Computed values

Cs₂U₂O₇ (space group C2/m) was studied in r²SCAN, where its vibrational contribution to the free energy at 50 K equals 49 meV atom⁻¹, its vibrational contribution to the free energy at 100 K equals 45 meV atom⁻¹, its vibrational contribution to the free energy at 200 K equals 27 meV atom⁻¹, its vibrational contribution to the free energy at 298 K equals 0.0 meV atom⁻¹, its vibrational contribution to the free energy at 600 K equals -122 meV atom⁻¹ and its vibrational contribution to the free energy at 1000 K equals -340 meV atom⁻¹.